Calculated properties

amorphous HfO2 with 6.7 OH per nm², reaction [CH3S]* + HfCl4 → Cl* + [CH3S]HfCl3 at a full inhibitor layer of methanethiol (bound by MeSH + OH* → CH3S* + H2O; 3.3 per nm²), 1.19 nm² cell, gas at 10 Pa by transition-state theory on optB88-vdW//r²SCAN+rVV10 (remark: not checked against measurements; from a constrained structure, not a true saddle; in the adsorbed product the ligand only bridges to the surface; one patch of a glass that a learned potential made; the constraint may raise the top; the products lie above the transition state; with estimated vibrations) → log10(net TOF / s⁻¹) at 150 °C, without competing reactions 0.2, log10(net TOF / s⁻¹) at 250 °C, without competing reactions 2.6, log10(net TOF / s⁻¹) at 350 °C, without competing reactions 2.4
(2×2) oxygen-covered Ru(0001) surface (¼ ML in threefold hcp sites), reaction Ru(tmm)(CO)3 → Ru(tmm)(CO)2* + CO* (Ru(tmm)(CO)3 = tricarbonyl(trimethylenemethane)ruthenium) at a full inhibitor layer of (dimethylamino)trimethylsilane (bound by SiMe3(NMe2) → SiC3H9* + C2H6N*; 1.1 per nm²), in-plane cell area 1.76 nm², pressure of the gas 10 Pa by transition-state theory on rev-vdW-DF2//r²SCAN+rVV10 (remark: not checked against measurements; a higher saddle may lie on the way; from a constrained structure, not a true saddle; the inhibitors move aside, over an unknown barrier; the product can fall back, so it assumes a further step that takes 1 s; with estimated vibrations) → log10(net TOF / s⁻¹) at 150 °C, without competing reactions 0.5, log10(net TOF / s⁻¹) at 250 °C, without competing reactions -1.1, log10(net TOF / s⁻¹) at 350 °C, without competing reactions -3.5
clean (100)-oriented TiN surface, reaction [C6H6N]* + Cu(dmap)2 → dmap* + [C6H6N]Cu(dmap) (Cu(dmap)2 = bis(1-dimethylamino-2-propoxo)copper) at a full inhibitor layer of aniline (bound by aniline → C6H6N* + ½ H2; 4.5 per nm²), in-plane cell area 1.78 nm², pressure of the gas 10 Pa by transition-state theory on rev-vdW-DF2//r²SCAN+rVV10 (remark: not checked against measurements; from a constrained structure, not a true saddle; its electronic state is in doubt; the final products' energy is unknown; with estimated vibrations) → log10(net TOF / s⁻¹) at 150 °C, without competing reactions -62.6, log10(net TOF / s⁻¹) at 250 °C, without competing reactions -51.2, log10(net TOF / s⁻¹) at 350 °C, without competing reactions -43.5
methylated a-SiO2 representing SiOCH, with surface densities of 2.8 nm⁻² for Si-CH3 and 1.4 nm⁻² for OH, reaction [C9H17N2]* + Ru(tmm)(CO)3 → [C9H17N2]Ru(tmm)(CO)2* + CO (Ru(tmm)(CO)3 = tricarbonyl(trimethylenemethane)ruthenium) at a full inhibitor layer of 1,3-diisopropylimidazol-2-ylidene (bound by IiPr + H* → C9H17N2*; 0.7 per nm²), in-plane cell area 1.45 nm², pressure of the gas 10 Pa by transition-state theory on rev-vdW-DF2//r²SCAN+rVV10 (remark: not checked against measurements; a higher saddle may lie on the way; a product has no bond to the surface, and might desorb; an upper limit; assumes that the by-product leaves freely; from a constrained structure, not a true saddle; one patch of a glass that a learned potential made; the final products' energy is unknown; the slab may have a lower form; with estimated vibrations) → log10(net TOF / s⁻¹) at 150 °C, without competing reactions -25.5, log10(net TOF / s⁻¹) at 250 °C, without competing reactions -20.8, log10(net TOF / s⁻¹) at 350 °C, without competing reactions -17.5
Si(100)-(2×1), with one H on each dimer atom, reaction Si-H* + Mo(NtBu)2(NMe2)2 → Si-Mo(NtBu)2(NMe2)* + HNMe2 (Mo(NtBu)2(NMe2)2 = bis(tert-butylimido)bis(dimethylamido)molybdenum), 2.36 nm² cell, gas at 10 Pa by transition-state theory on optB88-vdW//r²SCAN+rVV10 (remark: r2SCAN+rVV10 missed its lab check on sticking probabilities; a higher saddle may lie on the way) → log10(net TOF / s⁻¹) at 150 °C, without competing reactions 0.3, log10(net TOF / s⁻¹) at 250 °C, without competing reactions -0.2, log10(net TOF / s⁻¹) at 350 °C, without competing reactions -0.6, log10(net TOF / s⁻¹) at 450 °C, without competing reactions -0.8
bare Cu(111) slab, reaction HfCl4 → HfCl3* + Cl* at a full inhibitor layer of ethanol (bound by EtOH → C2H5O* + ½ H2; 4.7 per nm²), in-plane cell area 1.48 nm², pressure of the gas 10 Pa by transition-state theory on optB88-vdW//r²SCAN+rVV10 (remark: not checked against measurements; an inhibitor lifts off the surface, over an unknown barrier; from a constrained structure, not a true saddle; includes a rearrangement of the surface; the inhibitors move aside, over an unknown barrier; the top may be a constrained point on the way into the layer; with estimated vibrations) → log10(net TOF / s⁻¹) at 150 °C, without competing reactions -0.3, log10(net TOF / s⁻¹) at 250 °C, without competing reactions -0.2, log10(net TOF / s⁻¹) at 350 °C, without competing reactions -0.1
β-Si3N4(0001) with surface group densities of 6.0 nm⁻² (OH) and 6.0 nm⁻² (NH), reaction Ru(C6H6)(chd) → Ru(C6H6)* + chd (Ru(C6H6)(chd) = (benzene)(1,3-cyclohexadiene)ruthenium), in-plane cell area 1.50 nm², pressure of the gas 10 Pa by transition-state theory on optB88-vdW//r²SCAN+rVV10 (remark: r2SCAN+rVV10 missed its lab check on sticking probabilities; a higher saddle may lie on the way; a lower path may exist; a structure isn't fully relaxed; the saddle covers only part of the step; the saddle may be that of another motion; the slab has a lower form; with estimated vibrations) → log10(net TOF / s⁻¹) at 150 °C, without competing reactions -34.1, log10(net TOF / s⁻¹) at 250 °C, without competing reactions -27.9, log10(net TOF / s⁻¹) at 350 °C, without competing reactions -23.7, log10(net TOF / s⁻¹) at 450 °C, without competing reactions -20.6
amorphous Al2O3 with 7.2 OH per nm², reaction [C6H6N]* + GaCl3 → Cl* + [C6H6N]GaCl2 at a full inhibitor layer of aniline (bound by aniline + OH* → C6H6N* + H2O; 4.5 per nm²), 1.11 nm² cell, gas at 10 Pa by transition-state theory on HSE06-D3(BJ)//r²SCAN+rVV10 (remark: not checked against measurements; an unconfirmed saddle; one patch of a glass that a learned potential made; the slab has a lower form; with estimated vibrations) → log10(net TOF / s⁻¹) at 150 °C, without competing reactions -16.3, log10(net TOF / s⁻¹) at 250 °C, without competing reactions -13.6, log10(net TOF / s⁻¹) at 350 °C, without competing reactions -11.8
clean (110)-oriented NiAl surface, reaction MoOCl4 → MoCl4* + O*, in-plane cell area 0.92 nm², pressure of the gas 10 Pa by transition-state theory on rev-vdW-DF2//r²SCAN+rVV10 (remark: this method missed its lab check on sticking probabilities; a higher saddle may lie on the way; the product can fall back, so it assumes a further step that takes 1 s) → log10(net TOF / s⁻¹) at 150 °C, without competing reactions 1.2, log10(net TOF / s⁻¹) at 250 °C, without competing reactions 0.8, log10(net TOF / s⁻¹) at 350 °C, without competing reactions 0.6, log10(net TOF / s⁻¹) at 450 °C, without competing reactions 0.4
bare W(110), reaction [C6H5N]H* + Mo(NMe2)4 → [C6H5N]Mo(NMe2)3* + HNMe2 (Mo(NMe2)4 = tetrakis(dimethylamido)molybdenum) at a full inhibitor layer of aniline (bound by aniline → C6H6N* + ½ H2; 2.7 per nm²), less one molecule per cell,, 1.48 nm² cell, gas at 10 Pa by transition-state theory on optB88-vdW//r²SCAN+rVV10 (remark: not checked against measurements; its electronic state is in doubt; with estimated vibrations) → log10(net TOF / s⁻¹) at 150 °C, without competing reactions -6.0, log10(net TOF / s⁻¹) at 250 °C, without competing reactions -6.0, log10(net TOF / s⁻¹) at 350 °C, without competing reactions -6.0
amorphous TiO2 with 4.1 OH per nm², carrying the product of O-H* + Mo(NMe2)4 → O-Mo(NMe2)3* + HNMe2, reaction Mo(NMe2)3* + H2 → MoH(NMe2)2* + HNMe2, 1.46 nm² cell, gas at 10 Pa by transition-state theory on rev-vdW-DF2//r²SCAN+rVV10 (remark: not checked against measurements; a lower path may exist; its electronic state is in doubt; one patch of a glass that a learned potential made; the precursor's own reaction is doubtful; the product can fall back, so it assumes a further step that takes 1 s) → log10(net TOF / s⁻¹) at 150 °C, without competing reactions -12.3, log10(net TOF / s⁻¹) at 250 °C, without competing reactions -8.7, log10(net TOF / s⁻¹) at 350 °C, without competing reactions -6.3, log10(net TOF / s⁻¹) at 450 °C, without competing reactions -4.5
hydroxylated rutile SnO2(110), with 4.7 terminal OH and 4.7 bridging OH per nm², reaction O-H* + Ru(tmm)(CO)3 → O-Ru(CO)3(tmm·H)* (Ru(tmm)(CO)3 = tricarbonyl(trimethylenemethane)ruthenium), 1.29 nm² cell, gas at 10 Pa by transition-state theory on optB88-vdW//r²SCAN+rVV10 (remark: r2SCAN+rVV10 missed its lab check on sticking probabilities; a lower path may exist; other bonds change too; sensitive to the slab's thickness; the product can fall back, so it assumes a further step that takes 1 s) → log10(net TOF / s⁻¹) at 150 °C, without competing reactions -9.7, log10(net TOF / s⁻¹) at 250 °C, without competing reactions -10.5, log10(net TOF / s⁻¹) at 350 °C, without competing reactions -11.0, log10(net TOF / s⁻¹) at 450 °C, without competing reactions -11.4
Si0.5Ge0.5(100):OH,H with OH on Si and H on Ge in each dimer, alternating sides along the row, reaction O-[C3H9Si]* + HfCl4 → O-HfCl3* + [C3H9Si]Cl at a full inhibitor layer of (dimethylamino)trimethylsilane (bound by SiMe3(NMe2) + H* → SiC3H9* + C2H7N; 3.3 per nm²), less one molecule per cell,, in-plane cell area 1.22 nm², pressure of the gas 10 Pa by transition-state theory on HSE06-D3(BJ)//r²SCAN+rVV10 (remark: not checked against measurements; one random arrangement of the alloy; with estimated vibrations) → log10(net TOF / s⁻¹) at 150 °C, without competing reactions -14.6, log10(net TOF / s⁻¹) at 250 °C, without competing reactions -10.9, log10(net TOF / s⁻¹) at 350 °C, without competing reactions -9.3
bare Mo(110) slab, reaction [C6H5N]H* + InCp → [C6H5N]In* + CpH (InCp = (cyclopentadienyl)indium) at a full inhibitor layer of aniline (bound by aniline → C6H6N* + ½ H2; 2.6 per nm²), in-plane cell area 1.54 nm², pressure of the gas 10 Pa by transition-state theory on rev-vdW-DF2//r²SCAN+rVV10 (remark: not checked against measurements; an unconfirmed saddle; with estimated vibrations) → log10(net TOF / s⁻¹) at 150 °C, without competing reactions -12.9, log10(net TOF / s⁻¹) at 250 °C, without competing reactions -10.5, log10(net TOF / s⁻¹) at 350 °C, without competing reactions -8.8
bare C54-phase TiSi2(001), reaction MoO2Cl2 → MoO2Cl* + Cl* at a full inhibitor layer of bis(dimethylamino)dimethylsilane (bound by SiMe2(NMe2)2 → SiC4H12N* + C2H6N*; 1.3 per nm²), less one molecule per cell,, in-plane cell area 1.57 nm², pressure of the gas 10 Pa by transition-state theory on r²SCAN+rVV10 (remark: not checked against measurements; an upper limit; other bonds change too; the slab has a lower form; with estimated vibrations) → log10(net TOF / s⁻¹) at 250 °C, without competing reactions 4.2, log10(net TOF / s⁻¹) at 400 °C, without competing reactions 4.2, log10(net TOF / s⁻¹) at 550 °C, without competing reactions 4.1
AlN(0001), with NH2 on three in four of the top Al atoms and NH3 on the rest, carrying the product of N-H* + Ru(EtCp)(NC4H4) → N-Ru(EtCp)* + pyrrole, reaction Ru(EtCp)* + H2 → RuH* + EtCpH, 1.00 nm² cell, gas at 10 Pa by transition-state theory on rev-vdW-DF2//r²SCAN+rVV10 (remark: not checked against measurements; a higher saddle may lie on the way; the polar slab has an unscreened field; the precursor's own reaction is doubtful; the product can fall back, so it assumes a further step that takes 1 s; with estimated vibrations) → log10(net TOF / s⁻¹) at 150 °C, without competing reactions -24.7, log10(net TOF / s⁻¹) at 250 °C, without competing reactions -22.0, log10(net TOF / s⁻¹) at 350 °C, without competing reactions -17.8, log10(net TOF / s⁻¹) at 450 °C, without competing reactions -14.4